First-principles data

Compound & Space group & Method & Highest spin magnetic moment among all atomic sites [Bohr magnetons] \\
\hline
Rb$_{2}$K$_{2}$RhO$_{4}$ & C2/m, #12 & DFT-r2SCAN & 1.474 \\